Calculated properties

InSbTe3 in R3m, rhombohedral
functional: DFT-LDA
remark: doubtful
DOS within ~0.2 eV of E_F: 0.189 states/eV per atom

HfZrSe2Te2 in C2/m, monoclinic, 2D slab, 1 layer
functional: rev-vdW-DF2
remark: doubtful
DOS within ~0.2 eV of E_F: 0.139 states/eV per atom

MgIn, thin (110)-oriented layer, about 9 Å thick ({100} on the underlying cubic axes), with Cd for the outermost In
functional: GGA-PBE
DOS within ~0.2 eV of E_F: 0.491 states/eV per atom

bcc niobium metal (111) surface, 3.8 Å film
functional: r²SCAN
DOS within ~0.2 eV of E_F: 1.097 states/eV per atom